Formula  Space group  Case  Method  Remark  Energy of formation [eV per atom]  experiment
Ag2NiSn  Pm  -  LDA  doubtful: it includes the strain energy of another functional's geometry  0.06  -
NaBiO3  R3c  started as Cc  LAK  doubtful: it includes the strain energy of another functional's geometry  -1.29  -
As1 Gd2 Ni1 P1  #194  -  PBE+U  -  -1.25  -
TeMoO6  P4/mbm  -  r2SCAN  -  -1.48  -
Mo1 O8 W3  #187  -  PBEsol  doubtful: it includes the strain energy of another functional's geometry  -2.03  -
sulvanite-type Cu3NbS4  P-43m  -  PET-OMat-S (machine-learned potential)  -  -0.61  -
As3 Ga2 In2 Sb1  #6  -  PBE+D3(BJ)  doubtful: it includes the strain energy of another functional's geometry  -0.14  -
S3 Te1 V1 W1  #31  -  PBE+D3(BJ)  -  -0.74  -
YLuO3  Pm-3m  -  MACE-MPA-0 (machine-learned potential)  -  -3.06  -
Bi1 Ca1 Hg1  #216  -  PBEsol  -  -0.46  -
Zr3MoN4  P-6m2  -  LAK  doubtful: it includes the strain energy of another functional's geometry  -1.30  -
Eu2CdP2  Cmc21  -  PBE+U  -  -0.93  -
S7 Se1 Ti1 W3  #156  -  MACE-MPA-0 (machine-learned potential)  doubtful: it includes the strain energy of another functional's geometry  -0.83  -
Al2 Mg1 O6 Zr1  #123  -  PBEsol  -  -2.75  -
Co1 Ni1 Pt1 W1  #47  -  PBE  -  -0.03  -
ε-tantalum(III) nitride  #189  -  optB86b-vdW  -  -1.37  TaN (hexagonal): formation enthalpy = -251 kJ/mol (298 K)
Si3As4  P31c  -  PET-OMat-S (machine-learned potential)  -  0.11  -
Se2 Te6 Ti3 W1  #156  -  rev-vdW-DF2  -  -0.55  -
Pb4 Si1 Sn5  #160  -  AM05  -  0.20  -
Mn2 S1 Se1  #21  -  RPBE  doubtful: it includes the strain energy of another functional's geometry  -0.69  -
Co1 Ni1 Si2 Ta2  #160  -  PET-OMat-S (machine-learned potential)  -  -0.50  -
Ag3 Cu1 Ni2 Sn2  #6  -  PET-OMat-S (machine-learned potential)  -  0.03  -
Ir1 Ni2 Si4 Ti1  #6  -  PW91  -  -0.44  -
Al4 As2 P1 Sb1  #25  -  PBEsol  -  -0.36  -
Co3 Ge2 Nb3 Si1  #174  -  RPBE  doubtful: it includes the strain energy of another functional's geometry  -0.41  -
WMo2Te6  P3m1  -  PBE  doubtful: it includes the strain energy of another functional's geometry  -0.17  -
K2 O7 Zn6  #136  -  r2SCAN  -  -1.63  -
In1 O7 Sc1 Si2  #15  -  SevenNet-0 (machine-learned potential)  -  -2.75  -
Rb2TaNbO6  Pm  -  PBE  doubtful: it includes the strain energy of another functional's geometry  -2.49  -
As1 B3 N2  #194  -  r2SCAN  doubtful: it includes the strain energy of another functional's geometry  0.41  -
Co1 Lu1 Sn1  #62  -  PBE  -  -0.47  -
Co2 Ge4 Pd1 Pt1  #6  -  PBE  -  -0.31  -